DFT results

Within r²SCAN+rVV10, trigonal CsCuCd3S4 in P3m1 is found to have a density of 4.95 g/cm³ and a cohesive energy of 3.14 eV/atom.
CaSn2S3 in P-3m1 was studied in r2SCAN, where its density equals 4.23 g/cm³, its energy above competing phases equals 101 meV/atom and its cohesive energy equals 3.96 eV/atom.
Hf2CuSb3 in P-4m2 was studied in r2SCAN, where its density equals 10.02 g/cm³, its energy above competing phases equals 53 meV/atom, its cohesive energy equals 4.44 eV/atom and its states at Fermi level equals 0.49 per eV per atom.
orthorhombic La2Al3Ge4 in Cmce was studied in r2SCAN, where its density equals 5.75 g/cm³, its energy above competing phases equals 40 meV/atom, its cohesive energy equals 4.34 eV/atom and its states at Fermi level equals 0.31 per eV per atom.
Within r2SCAN, cubic KAlO2 is found to have a density of 2.56 g/cm³.
Within rev-vdW-DF2, tetragonal CsAuCl3 in P4/mbm is found to have a density of 4.94 g/cm³, an energy above competing phases of 6 meV/atom and a states at Fermi level of 0.10 per eV per atom.
monoclinic Sr2Mg3CdAs4 in Cm was studied in r²SCAN+rVV10, where its density equals 4.40 g/cm³, its energy above competing phases equals -4 meV/atom and its cohesive energy equals 3.36 eV/atom.
Within r2SCAN, hexagonal SrRhHgH in P-6m2 is found to have a density of 8.82 g/cm³, an energy above competing phases of 49 meV/atom, a cohesive energy of 2.96 eV/atom and a states at Fermi level of 0.30 per eV per atom.
orthorhombic BaSr5 in Cmmm was studied in r2SCAN, where its density equals 2.73 g/cm³ and its cohesive energy equals 1.82 eV/atom.
cubic IrAsTe in P213 was studied in r²SCAN+D4, where its density equals 11.10 g/cm³ and its energy above competing phases equals -63 meV/atom. When IrAsTe (pyrite-type derivative) is measured, the density is 11.19 g/cm³ (298 K, X-ray density).
Within r2SCAN, AgO in P42/mmc is found to have a density of 7.08 g/cm³, an energy above competing phases of -34 meV/atom, a cohesive energy of 3.01 eV/atom and a states at Fermi level of 0.42 per eV per atom. As measured, AgO (P21/c) has a density of 7.44 g/cm³ (293 K).
Within r2SCAN, rhombohedral SnGeS2 in R3m is found to have a density of 3.85 g/cm³, an energy above competing phases of 125 meV/atom and a cohesive energy of 3.54 eV/atom.
cubic RbTcO3 in Pm-3m was studied in r2SCAN, where its density equals 6.31 g/cm³, its energy above competing phases equals 101 meV/atom, its cohesive energy equals 4.79 eV/atom and its states at Fermi level equals 0.51 per eV per atom.
Within r²SCAN+rVV10, tetragonal Cs2OsO2F4 in I4/mmm is found to have a density of 5.25 g/cm³, an energy above competing phases of 21 meV/atom and a cohesive energy of 4.43 eV/atom.
orthorhombic AgHgGaSe3 in C2221 was studied in r2SCAN, where its density equals 6.55 g/cm³, its energy above competing phases equals 3 meV/atom and its cohesive energy equals 2.74 eV/atom.
Ba2BP2 in C2/m was studied in r2SCAN, where its density equals 3.62 g/cm³, its energy above competing phases equals 139 meV/atom, its cohesive energy equals 4.32 eV/atom and its states at Fermi level equals 0.45 per eV per atom.
Within r2SCAN, trigonal Sr2GeC3H2 in P-3m1 is found to have a density of 3.54 g/cm³, a cohesive energy of 4.74 eV/atom and a states at Fermi level of 0.205 per eV per atom.
Within r2SCAN, cubic Rh2FeAl in Fm-3m is found to have a density of 8.99 g/cm³, a cohesive energy of 5.51 eV/atom and a states at Fermi level of 0.949 per eV per atom.
tetragonal Cs2NiI6 in I4/mmm was studied in r²SCAN+rVV10, where its density equals 5.07 g/cm³, its energy above competing phases equals 67 meV/atom and its cohesive energy equals 2.53 eV/atom.
Within r2SCAN, Li2CN2 in P63/mmc is found to have a density of 1.70 g/cm³, an energy above competing phases of 15 meV/atom and a cohesive energy of 4.82 eV/atom. Experiment gives Li2CN2 (tetragonal, I4/mmm) a density of 1.51 g/cm³.
Within r²SCAN+rVV10, monoclinic LiBePdBr5 in C2/m is found to have a density of 4.41 g/cm³, an energy above competing phases of 33 meV/atom and a cohesive energy of 3.15 eV/atom.
CaPt3Si2 in P6/mmm was studied in PBE, where its density equals 10.85 g/cm³, its energy above competing phases equals 42 meV/atom, its cohesive energy equals 5.45 eV/atom and its states at Fermi level equals 0.59 per eV per atom.
orthorhombic PdPtSi2 in Pmn21 was studied in r2SCAN, where its density equals 9.95 g/cm³, its energy above competing phases equals -11 meV/atom and its states at Fermi level equals 0.24 per eV per atom.
Within r²SCAN+rVV10, Cs2Ge2Se5 in C2/c is found to have a density of 4.28 g/cm³, an energy above competing phases of -25 meV/atom and a cohesive energy of 3.42 eV/atom. In the lab, Cs2Ge2Se5 (monoclinic) shows a density of 4.26 g/cm³ (calculated from X-ray cell).
Within r2SCAN, Ru2BeO in P3m1 is found to have a density of 9.12 g/cm³, an energy above competing phases of 143 meV/atom, a cohesive energy of 6.15 eV/atom and a states at Fermi level of 0.39 per eV per atom.
orthorhombic Pt6HgIn5 in Imm2 was studied in r²SCAN+rVV10, where its density equals 13.26 g/cm³, its energy above competing phases equals 30 meV/atom, its cohesive energy equals 4.74 eV/atom and its states at Fermi level equals 0.28 per eV per atom.
monoclinic Nb6C5 was studied in r2SCAN, where its density equals 7.63 g/cm³, its energy above competing phases equals -65 meV/atom, its cohesive energy equals 7.67 eV/atom and its states at Fermi level equals 0.36 per eV per atom.
Within r²SCAN+rVV10, trigonal Tl2In2SeS3 in P-3m1 is found to have a density of 6.90 g/cm³, an energy above competing phases of 11 meV/atom and a cohesive energy of 3.43 eV/atom.
orthorhombic ZnGeN2 in Pna21 was studied in r²SCAN+rVV10, where its density equals 6.12 g/cm³, its energy above competing phases equals -235 meV/atom and its cohesive energy equals 4.23 eV/atom.
Within r2SCAN, Th4Ge3 in I-43d is found to have a density of 10.06 g/cm³, an energy above competing phases of 36 meV/atom, a cohesive energy of 5.82 eV/atom and a states at Fermi level of 0.75 per eV per atom.
Within r2SCAN, cubic BaTaO3 in Pm-3m is found to have a density of 8.88 g/cm³, an energy above competing phases of 40 meV/atom, a cohesive energy of 6.85 eV/atom and a states at Fermi level of 0.23 per eV per atom.
Within r²SCAN+rVV10, tetragonal ZnBe2I4Br2 in P42/m is found to have a density of 4.32 g/cm³, an energy above competing phases of 8 meV/atom and a cohesive energy of 2.84 eV/atom.